## hydroxylated monoclinic HfO₂(-111) surface (2.3 terminal OH/nm², 2.3 bridging OH/nm²), adsorbed product of the step O-AlMe(OiPr)* + H2O → O-Al(OH)(OiPr)* + CH4 (earlier: AlMe2(OiPr) monomer binds at O-H and loses Me as CH4), coverage 0.76 per nm²
r2SCAN on r2SCAN+rVV10 geometries results
remark: the product may have lower forms
E_vac(with adsorbate) − E_vac(without adsorbate): -0.30 eV

## a free-standing (-111) film of 6 cation layers cut from monoclinic (P21/c) ZrO2, bare, doped with 1 N for O and 1 F for O per 44 Å² cell, dopants in the second cation layer
one-shot HSE06 on r2SCAN+rVV10 orbitals and geometries results
remark: not checked against measurements
solution energy of N taking up HF and NH₃ and giving off H₂O: 1.441 eV per N

## surface reaction Rh(acac)(CO)₂* -> Rh(acac)(CO)* + CO* on the (111) surface of Rh precovered with 6.4 CH₃ per nm², 1.57 nm² cell, acac: acetylacetonate
rev-vdW-DF2 results
remark: this method missed its lab check on clean surfaces' barriers; any barrier to entering the layer is left out
E_TS relative to the gas-phase reactant: -2.34 eV

## reaction Co(tmeda)Cl2* → Co(CH3N(CH2)CH2CH2N(CH3)CH3)Cl2* + H* on Si-terminated CoSi2(111) precovered with 8.1 Cl per nm², 1.49 nm² cell, tmeda: tetramethylethylenediamine
harmonic transition-state theory on rev-vdW-DF2 results
remark: this method missed its lab check on clean surfaces' barriers; the barrier may be far too high, as the path may not begin at the reactant's lowest pose; the surface itself rearranges; may be too fast, as any rise to the separated fragments isn't counted
log10 of the reactive sticking coefficient at 300 °C, neglecting site blocking by the layer: -19.1

## gallium monophosphide, Hf incorporated on the Ga sublattice, charge 0, spin 1/2, about D2 symmetry, nucleus: Ga with 4 P at 2.35 to 2.37 Å, 3.92 Å from the atom with the most spin, mean of 4 alike
DD-PBE0 on HSE06 geometries results
remark: the isotropic part lacks core polarization
⁶⁹Ga isotropic hyperfine coupling: 232 MHz
⁶⁹Ga anisotropic hyperfine parameter b (A∥ = a + 2b): 4.32 MHz

## HfZrO4 [Pc], Ti on Hf's site next to interstitial H, polar orthorhombic phase, Hf and Zr in alternate (001) planes, charge -2, spin 1/2, about C1 symmetry
r2SCAN on HSE06 geometries results
sum of H atomic spin populations: 0.01 electrons
sum of Hf atomic spin populations: 0.01 electrons
sum of O atomic spin populations: 0.06 electrons
sum of Ti atomic spin populations: 0.90 electrons
sum of Zr atomic spin populations: 0.03 electrons

## molybdenum [#229], Ar_Mo at the 71° mixed 1/2⟨111⟩ dislocation, Burgers vector 1/2⟨111⟩, line along ⟨111⟩, glide plane (110), one defect per 8.1 Å of line
DFT-PBEsol results
nearest-neighbor distance of Ar in the bulk: 2.73 angstrom
net charge on the argon atom from Löwdin population analysis, in the bulk: 0.43 e

## CuAu-I ordered InGaAs2 [P-4m2], Cr on Ga's site, net spin 3 μB at charge 0 and 4 μB at charge -1
DFT-r2SCAN results
remark: one charge would lose its carrier to a band; such values missed their lab check
E(q = 0, R_eq of q = -1) − E(q = 0, R_eq of q = 0): 0.13 eV
S (q = 0, from the q = -1 geometry): 11
effective phonon energy ħΩ in charge state 0, along the 0/-1 configuration coordinate: 11 meV
E(q = -1, R_eq of q = 0) − E(q = -1, R_eq of q = -1): 0.13 eV
S (q = -1, from the q = 0 geometry): 11
effective phonon energy ħΩ in charge state -1, along the 0/-1 configuration coordinate: 11 meV